- isolated neutral Ca–Sb atom pair, lowest-energy state found, separate α and β spatial orbitals: scalar-relativistic r2SCAN expectation value of the S² operator with the atoms 2 Å apart 0.76, expectation value of the S² operator with the atoms 2.2 Å apart 0.76, expectation value of the S² operator with the atoms 2.4 Å apart 0.84, expectation value of the S² operator with the atoms 2.6 Å apart 0.88
- an isolated pair of neutral Ru and Hg atoms, lowest electronic state found, spin-unrestricted: scalar-relativistic r2SCAN expectation value of the S² operator with the atoms 0.9 Å apart 2.01, expectation value of the S² operator with the atoms 1 Å apart 2.02, expectation value of the S² operator with the atoms 1.1 Å apart 2.06, expectation value of the S² operator with the atoms 1.2 Å apart 2.19, expectation value of the S² operator with the atoms 1.3 Å apart 2.24, expectation value of the S² operator with the atoms 1.4 Å apart 2.10